Relaxed structures from a DFT study of the gas-phase ligand exchange NbI5 + BCl3 → NbClI4 + BCl2I

They can include metastable forms and fragments. Learned potentials proposed many of the starting structures.

An intermediate (1 B, 3 Cl, 5 I and 1 Nb atoms, singlet), relaxed in ωB97X-D3(BJ):
10
pbc="F F F"
Nb 0.291 -0.694 1.241
I -1.193 -1.114 -1.151
I -1.857 0.641 1.956
I 1.849 0.473 2.938
I 2.248 -1.743 -0.172
I -0.427 -2.907 2.318
Cl 0.728 1.409 -0.288
B -0.405 0.996 -1.765
Cl 0.556 0.82 -3.256
Cl -1.789 2.118 -1.821
